{"compound": "TiYSi", "space_group": "I4/mmm", "method": "r2SCAN", "magnetic moment [μ_B/atom]": 0.6}
{"compound": "Ag2TiSbSe4", "space_group": "Imma", "method": "r2SCAN+rVV10", "calculated energy gap [eV]": 0.0}
{"compound": "Sc₇SrAs₄S₄", "space_group": "R3̄m", "method": "r2SCAN", "E_surf for the lowest-energy termination of the most easily formed face [J/m2]": 0.62, "work function ϕ of the energetically favoured termination of the easiest-to-form crystal face [eV]": 3.07}
{"compound": "Y6PtTe5", "space_group": "P-3m1", "method": "r2SCAN+D4", "volume per atom [Å3/atom]": 28}
{"compound": "Ba₂V₂O₇ (barium pyrovanadate)", "space_group": "P1̄", "system": "(001) slab", "method": "r2SCAN", "E_surf [J/m2]": 0.4}
{"compound": "La3Si2O", "space_group": "C2/c", "method": "r2SCAN", "elongation of the equilibrium crystal habit": 1.05, "Wulff shape flatness": 1.14, "fraction of the Wulff shape covered by the predominant {hkl} family [%]": 26, "weighted surface energy γ̄ (Wulff shape) [J/m2]": 0.80, "energy of formation for a particle 5 nanometres in size [eV per atom]": -1.346, "equilibrium crystal shape (ECS) sphericity Ψ": 0.95}
{"compound": "ZrPtBa₃S₆", "space_group": "C2/c", "method": "HSE06", "calculated energy gap [eV]": 2.2}
{"compound": "WC-type zirconium monotelluride", "system": "(213̄1) slab, slab: large", "method": "r2SCAN", "Ead of F using r²SCAN [eV]": -2.44}
{"compound": "pyrochlore lutetium pyrogermanate", "method": "r2SCAN, of the electrons alone, at long wavelengths", "index of refraction (n)": 2.024, "Δn": 0.000}
{"compound": "Ag7V8O24", "space_group": "C2", "method": "r2SCAN", "volume per atom [Å3/atom]": 15}
{"compound": "CdIr₅NiMgB₂", "space_group": "P2/m", "system": "(100) slab", "method": "r2SCAN", "E_surf [J/m2]": 2.0}
{"compound": "ZnBeF₄ (zinc tetrafluoroberyllate)", "space_group": "Pnma", "method": "r2SCAN", "shear modulus [GPa]": 31, "elastic modulus [GPa]": 79}